Computed values

compound & theory & remark & lg(k_fwd/s⁻¹) at 200 °C & lg(k_fwd/s⁻¹) at 300 °C & lg(k_fwd/s⁻¹) at 400 °C & log10 of the site-normalized backward rate constant in s⁻¹ at unit coverages, 300 °C \\
\hline
the reaction CH2C(CH)C(CH2)O* → CH2C(C)C(CH2)O* + H* on Ru(10-11) & harmonic transition-state theory on optB88-vdW//rev-vdW-DF2 & the same calculation in rev-vdW-DF2 missed its lab check on barriers & 8.4 & 9.3 & 10.0 & 4.9 \\